monoclinic scandium beryllium germanide Sc4Be3Ge4 (C2/m) by r2SCAN → net spin moment 0.0 μB per atom
trigonal La2PoI2 (P-3m1) by vdW-DF-cx → net spin moment 0.0 μB per atom
cubic cesium potassium lead fluoride Cs2KPbF6 (Fm-3m) by r2SCAN → net spin moment 0.0 μB per atom
hexagonal iridium palladium boride Ir2PdB3 (P63/mmc) by r2SCAN → net spin moment 0.0 μB per atom
hexagonal radium magnesium uranium oxide Ra2MgUO6 (P63mc) by r2SCAN → net spin moment 0.0 μB per atom
monoclinic lithium manganese iron oxide Li3MnFe2O6 (C2/m) by r2SCAN+U → net spin moment 0.0 μB per atom
trigonal Th2GeH3 (P-3m1) by r2SCAN → net spin moment 0.0 μB per atom
tetragonal potassium magnesium hydride K2MgH4 (I4/mmm) by HSE06 → net spin moment 0.0 μB per atom
tetragonal barium lead manganese oxide BaPbMnO4 (I4mm) by r2SCAN → net spin moment 0.0 μB per atom
FeF3 (P6/mmm) by r2SCAN+U → net spin moment 0.0 μB per atom
Pb2MnNbO6 (I212121) by r2SCAN+rVV10 → net spin moment 0.0 μB per atom
orthorhombic V-Co-Pt compound VCo5Pt2 (Pmmn) by r2SCAN → net spin moment 0.9 μB per atom
hexagonal sodium cobalt oxide Na6CoO4 (P63mc) by r2SCAN → net spin moment 0.0 μB per atom
monoclinic manganese(III) fluoride (P2/c) by r2SCAN+U+rVV10 → net spin moment 1.0 μB per atom
tetragonal BaB2Se4 (I422) by PBE → net spin moment 0.0 μB per atom
Ra3FeIrO7 (I4mm) by r2SCAN+U → net spin moment 0.0 μB per atom